Computed values

crystal, space group, system, theory, result
rhenium ditelluride, "P1̄, No. 2", -, r2SCAN+rVV10, formation energy per atom -0.10 eV/atom
Hf₃P, "P4₂/n, No. 86", -, r²SCAN, "plasma frequency anisotropy ωp,mid/ωp,max along the principal axes 0.68; planar-surface αs 44 %; daylight transmittance at a film thickness of 10 nm 23 %; quasi-static Q_LSPR (−ε1/ε2) at 633 nm 0.00; reflectivity at 633 nm 55 %; difference in %R between polarizations (λ = 633 nm) 4 points"
Y₂SbSe, "R3̄m, No. 166", -, r²SCAN, formation energy per atom -1.71 eV/atom
ZnBeSe2, I-42d, -, r2SCAN+rVV10, ρ 4.93 g/cm³; ΔE vs. competing phases 9 meV per atom; cohesive energy (E_coh) 3.62 eV/atom
Sr₃Zn₂Bi₄, "C2/m, No. 12", (001)-oriented surface, r2SCAN+rVV10, workfunction 3.62 eV
Mg2RhAl4Ge2, I4/mmm, -, r²SCAN, theoretical band-gap energy 0.00 eV
Mn₃Al₂Ge, "C2/m, No. 12", -, r²SCAN, total magnetic moment per atom 0.00 μB/atom
HfRh2, Pnma, -, r²SCAN, ρ 13.45 g/cm³; ΔE vs. competing phases 19 meV per atom; cohesive energy (E_coh) 6.62 eV/atom; N(EF) 0.55 per eV per atom
BeSiBiP, "Cc, No. 9", -, r²SCAN, volume per atom 21.2 Å³ per atom
Sr₄PtO₆, "R3̄c, No. 167", -, r²SCAN, formation energy per atom -2.49 eV/atom
Ti₂Mo₂C₃, "C2/m, No. 12", -, r²SCAN, "phonon-limited resistivity at room temperature along the most conductive direction (r2SCAN, with any spin-orbit correction) 17.70 μΩ-cm"
Zr2PtSi2, Immm, -, r²SCAN, energy width of the hyperbolic regime 0.00 eV; chroma √(a*² + b*²) 1; CIELAB lightness 74; a* (CIE 1976 L*a*b*) 0.00; CIELAB b* 1; smallest eigenvalue of the plasma frequency tensor 3.47 eV
Sc₃ZrN₄, "Cmmm, No. 65", -, "r2SCAN, with independent particles", thin-film extinction coefficient (k) at λ = 248 nm 1.10; thin-film refractive index (n) at λ = 248 nm 2.59
TaNb₁₂Al₃, "Pmmm, No. 47", (112)-oriented surface, r²SCAN, specific surface energy 2.39 J/m²
Ni₅GeAs, "P4/mmm, No. 123", -, r²SCAN, phonon-limited resistivity along the most conductive direction at room temperature 22.31 μΩ-cm
Fe₅Al₂B, "I4/mcm, No. 140", -, r²SCAN, theoretical band-gap energy 0.00 eV